Simulation summary

Mo(CH3)Cl(a) → Mo(CH3)(a) + Cl(a) on the Mo(110) facet by rev-vdW-DF2 (remark: this method puts whole depositions too far uphill) → reaction energy with each species adsorbed separately 0.26 eV
the aqueous cleavage of the Si-N bond of Si(CH3)(OH)2-NHSiH3 (a cluster model of SiCN) by HF2⁻, 3 further explicit waters, etchant at 1 mol/L, associative path by ωB97M-V/C-PCM//B3LYP-D4 (remark: this method missed its lab check; ωB97M-V's Si-N barriers are far below those from measured etch rates) → Gibbs energy of activation at 25 °C taken as the largest increase from the reactants or any preceding minimum 75.9 kJ mol⁻¹, log10 k (Eyring, per bond, k in s⁻¹, 25 °C, 1 M etchant) -0.5
bare (0001) face of ruthenium, bis(ethylcyclopentadienyl)ruthenium adsorbed on a full inhibitor layer of butylamine (bound by BuNH2 → C4H10N* + ½ H2; 2.5 per nm²), surface cell area 1.57 nm² by transition-state theory on rev-vdW-DF2//r2SCAN+rVV10 (remark: not checked against measurements; with estimated vibrations) → Arrhenius activation energy of molecular desorption at 250 °C 0.64 eV, base-10 logarithm of the rate constant for desorption of the intact molecule in s⁻¹ at 150 °C 10.6, base-10 logarithm of the rate constant for desorption of the intact molecule in s⁻¹ at 250 °C 12.0, base-10 logarithm of the rate constant for desorption of the intact molecule in s⁻¹ at 350 °C 13.0
Hf in place of one Si atom in the top plane of the Si-terminated MnP-type RhSi(011) surface, axes chosen so that b < a < c by BEEF-vdW on rescaled rev-vdW-DF2 geometries (remark: the same calculation in rev-vdW-DF2 missed its lab check on pure metals; reference state: a whole plane shifted sideways, so it may depend on the slab's size) → solute segregation energy (zero at the corresponding site 4.2 Å deep, negative where this site is more stable) -0.75 eV